{"compound": "glassy Co68P19W13", "method": "DFT (r2SCAN)", "remark": "a learned potential made the glass", "cv (harmonic, 100 K) [J/g·K]": 0.183, "cv (harmonic, 150 K) [J/g·K]": 0.251, "cv (harmonic, 200 K) [J/g·K]": 0.288, "cv (harmonic, 250 K) [J/g·K]": 0.309, "cv (harmonic, 300 K) [J/g·K]": 0.322, "cv (harmonic, 400 K) [J/g·K]": 0.336}